rev-vdW-DF2 run on hexagonal Ta5NbN6 (10-10) (space group P-62m), 9.0 Å thick film (remark: doubtful: it includes the strain energy of another functional's geometry) finished: surface energy γ = 3.57 J/m²
PBE run on monoclinic Hf3Ti5Si8 (space group Pm), substitutional Al impurity at the Si site (site 8 of 8), Al doping level: 6.25% finished: density of states N(E) averaged over approximately E_F ± 0.4 eV = 0.376 states/eV per atom